Formula	Space group	Case	Method	Result
WTaMoRu5	Cm	-	DFT-PBEsol	density of states N(E) averaged over approximately E$_F$ ± 0.4 eV 0.889 states/eV per atom; polycrystalline shear modulus in the Voigt-Reuss-Hill approximation 123.2 GPa; Young's modulus (Voigt–Reuss–Hill average) 325.5 GPa; highest Γ-point phonon frequency of the simulation cell 256.6 1/cm; alloy formation enthalpy from the Fmm2 parent compounds WMo$_2$Ru$_5$ and WTa$_2$Ru$_5$ -1.266 meV per atom; VRH Poisson's ratio 0.321
InNi$_4$U	F$\bar{4}$3m, #216	substitutional lead on the indium site, substituted fraction x = 1/4	DFT (LDA)	density of states N(E) averaged over approximately E$_F$ ± 0.4 eV 1.856 states/eV per atom; degree of spin polarisation around E$_F$ 10.83 %; largest local spin magnetic moment μ$_{spin}$ 0.243 Bohr magnetons